First-principles data

When Ag2Fe(BO3)2 (P-1, triclinic) is calculated with r2SCAN+U, the mean Bader charge (Ag) is 0.85 e, the mean Bader charge (Fe) is 2.02 e, the mean Bader charge (B) is 2.41 e and the mean Bader charge (O) is -1.42 e. We ran r2SCAN+rVV10 on Ba2GeSb2 (C2/m, monoclinic) and found that its interband ε2 (0.5 eV) is 8.4, its interband ε2 (0.75 eV) is 9.6, its interband ε2 (1 eV) is 7.8, its interband ε2 (1.25 eV) is 7.8, its interband ε2 (1.5 eV) is 11 and its interband ε2 (2 eV) is 14.